Mn(PO$_{4}$)F (P$\bar{1}$)
functional: r²SCAN+U
net magnetic moment μ: 0.43 μB/atom

ScBr$_{2}$F (Immm)
functional: r²SCAN+rVV10
net magnetic moment μ: 0.00 μB/atom

Mn2Ir2Al (I4/mmm)
functional: r²SCAN
net magnetic moment μ: 0.00 μB/atom

CaEuN$_{2}$ (C2/m)
functional: r²SCAN
net magnetic moment μ: 0.00 μB/atom

LaBe$_{2}$H$_{7}$ (P2$_{1}$)
functional: PBEsol
net magnetic moment μ: 0.00 μB/atom

CsRbB$_{11}$C (P4mm)
functional: r²SCAN
net magnetic moment μ: 0.00 μB/atom

VMo$_{2}$N$_{3}$ (P6$_{3}$/mcm)
functional: r²SCAN
net magnetic moment μ: 0.00 μB/atom

MnHAsO3 (C2/m)
functional: r²SCAN+U
net magnetic moment μ: 0.00 μB/atom

SnF$_{4}$ (I4$_{1}$md)
functional: r²SCAN
net magnetic moment μ: 0.00 μB/atom

La$_{2}$FeO$_{5}$ (Cmc2$_{1}$)
functional: r²SCAN+U
remark: the magnetic order is undecided
net magnetic moment μ: 0.50 μB/atom

MgRh$_{2}$H$_{6}$ (I4/mmm)
functional: r²SCAN
net magnetic moment μ: 0.00 μB/atom

RbMn2F8 (P2/m)
functional: r²SCAN+U
net magnetic moment μ: 0.64 μB/atom

Lu$_{2}$S$_{2}$ICl (P2/c)
functional: r²SCANh
net magnetic moment μ: 0.00 μB/atom

SrAg$_{2}$SnSe$_{4}$ (Ama2)
functional: HSEsol
net magnetic moment μ: 0.00 μB/atom

Y2MgNi2 (P4/mbm)
functional: r²SCAN
net magnetic moment μ: 0.00 μB/atom

NaAlO$_{2}$ (Fd$\bar{3}$m)
functional: r²SCAN
net magnetic moment μ: 0.00 μB/atom

BiSbTe$_{2}$Se (R$\bar{3}$m)
functional: r²SCAN+D4
net magnetic moment μ: 0.00 μB/atom

CaY$_{3}$H$_{6}$ (R$\bar{3}$m)
functional: r²SCAN
net magnetic moment μ: 0.04 μB/atom

KCoO$_{2}$ (P4/mmm)
functional: r²SCAN+U
remark: the magnetic order is undecided
net magnetic moment μ: 0.80 μB/atom

CeIr$_{5}$ (P6/mmm)
functional: PBE
net magnetic moment μ: 0.00 μB/atom

Ca$_{5}$P$_{8}$ (C2/m)
functional: r²SCAN
net magnetic moment μ: 0.00 μB/atom

YbCuBi (P6$_{3}$mc)
functional: PBE
net magnetic moment μ: 0.00 μB/atom

Cr$_{3}$TiV$_{2}$O$_{12}$ (Cm)
functional: r²SCAN+U
net magnetic moment μ: 0.44 μB/atom

Na$_{3}$NiO$_{3}$ (Cmc2$_{1}$)
functional: r²SCAN
net magnetic moment μ: 0.00 μB/atom

RuIr$_{3}$B$_{4}$ (P6$_{3}$/mmc)
functional: r²SCAN
net magnetic moment μ: 0.00 μB/atom

Ta$_{3}$Mo$_{2}$Ni$_{2}$C$_{3}$ (I4/mmm)
functional: r²SCAN
net magnetic moment μ: 0.00 μB/atom

ScMn$_{6}$Ge$_{4}$Sb$_{2}$ (P6/mmm)
functional: r²SCAN
net magnetic moment μ: 0.00 μB/atom

CsRbPt (F$\bar{4}$3m)
functional: r²SCAN
net magnetic moment μ: 0.00 μB/atom

EuSi(PO4)2 (P-3)
functional: r²SCAN
remark: the magnetic order is undecided
net magnetic moment μ: 0.58 μB/atom

K4Zn3Ga2Sb3 (P-6m2)
functional: r²SCAN+rVV10
net magnetic moment μ: 0.00 μB/atom

KHgP (P63/mmc)
functional: PBE
net magnetic moment μ: 0.00 μB/atom

vacancy-ordered double perovskite Rb$_{2}$TeBr$_{6}$ (Fm$\bar{3}$m)
functional: r²SCAN
net magnetic moment μ: 0.00 μB/atom